DFT results

r2SCAN predicts that the HoRu2SiC(001) surface (Cmcm, No. 63) (terminated by Ru over C) has a work function φ of 4.57 eV.